First-principles data

zinc indium telluride (Zn₅In₂Te₈) [I4̄m2, no. 119], start: r²SCAN by G0W0@r2SCAN -> minimum direct G0W0 band gap (r2SCAN starting point) 1.75 eV, energy difference between the lowest direct and fundamental quasiparticle gaps (G₀W₀, r²SCAN starting point) 0.00 eV
ordered CeSe₀.₅S₀.₅ [P4/mmm, no. 123] by r2SCAN+rVV10 (remark: the magnetic order is undecided) -> maximum local magnetic moment 1.04 μ_B, Js 0.00 T, magnitude of the spin polarization at the Fermi level 0.00 %
BaZn₂B₂O₆ [P2₁2₁2₁, no. 19] by hybrid DFT (HSE06) -> magnetic moment per atom 0.00 Bohr magnetons per atom
ordered InAs₀.₂₅P₀.₇₅ [Amm2, no. 38], (010) face by DFT (r2SCAN) -> surface energy σ 0.68 J m-2
barium indium ruthenium oxide (Ba₃InRu₂O₉) [P6₃/mmc, no. 194], (101̄0) face by DFT (r2SCAN) (remark: may be polar) -> surface energy σ 1.38 J m-2
Y₃SiN₂ [P6₃/mmc, no. 194], (101̄0) face by DFT (PBEsol) -> workfunction 2.65 eV
TmPt3Ga2 [P63/mmc], neutral Ga vacancy by DFT (r2SCAN) (remark: 4f moments left out) -> vacancy-induced change in total magnetic moment 0.00 μ_B
CuSbS [Pnma, no. 62] by hybrid DFT (HSE06) -> calculated minimum direct band gap 0.64 eV
La17Sn6ReO36 [P1] by DFT (r2SCAN) (remark: the magnetic order is undecided) -> magnetic moment per atom 0.03 Bohr magnetons per atom
silver zinc fluoride (AgZn₂F₅) [Cmcm, no. 63] by hybrid DFT (HSE06) -> calculated energy gap 3.41 eV
strontium cobalt oxide (SrCo₄O₈) [R3̄m, no. 166] by DFT (r2SCAN) -> enthalpy of formation -1.59 eV atom⁻¹
Pd-Cu-Ga compound Pd₄CuGa [Cmmm, no. 65], (131) face by RPA, on RPBE's structures -> H adsorption energy (RPA) -0.47 eV, CO adsorption energy E_ads calculated within the random-phase approximation (RPA) -1.17 eV, E_ads(H) − E_ads(CO) (RPA) 0.71 eV
cadmium zinc telluride (Cd₂ZnTe₃) [Cc, no. 9] by hybrid DFT (HSE06) -> calculated minimum direct band gap 1.76 eV
barium yttrium molybdenum fluoride (BaY₇Mo₈F₄₈) [R3̄, no. 148] by r2SCAN+U -> volumetric mass density 3.68 g cm⁻³, energy relative to competing phases 76 meV/atom, density of states at the Fermi energy 0.18 per eV per atom
C₆H₄N₂S₄ [P2₁/c, no. 14] by r2SCAN+rVV10 -> bulk modulus 13 GPa
B31 nickel monosilicide, (011) face, without spin polarization by DFT (r2SCAN) -> surface energy σ 1.74 J m-2